1. 2H-GaAgO$_2$: PET-OMAD-S (machine-learned potential) lattice thermal conductivity (κ$_{xx}$ + κ$_{yy}$ + κ$_{zz}$)/3 at 300 K 19.85 W m-1 K-1, phonon thermal conductivity perpendicular to the c-axis at 300 K 19.10 W m-1 K-1, κ$_L$ along the c axis at 300 K 21.34 W m-1 K-1, κ$_l$,avg (300 K, no isotope scattering) 20.09 W m-1 K-1